## bare Rh(111), surface Rh atom (bonded to 9 Rh, and to 2 C of the adsorbate; 0.1 Å above the adsorbate-free surface's top heavy atom) beside intact adsorbed HfCp(NMe2)3, coverage 1.01 per nm²
r²SCAN+rVV10 results
remark: partly dissociated, with a bond stretched by over 18%
smallest bond length d(Rh–Rh): 2.62 Å
maximum bond distance r_max(Rh–Rh): 2.84 Å
distance from Rh to the nearest C atom of the adsorbate: 2.12 Å
maximum bond length r_max(Rh–C_ads): 2.20 Å